crystal  symmetry  system  expt.  method  remark  result
(100) Ti4Nb4Zn surface  I4/mmm  t_film = 4.7 Å  -  PBEsol  -  theoretical electronic band gap 0.0 eV
rocksalt yttrium nitride  -  silver at the yttrium position (Ag_Y), 1 in every 16 substituted  undoped YN (Fm-3m): band gap 1.5 eV  HSE06  doubtful  theoretical largest spacing between adjacent energy levels near the Fermi level 0.945 eV; net spin magnetisation per cell 0.250 μ_B; highest spin moment of any atom 0.020 μ_B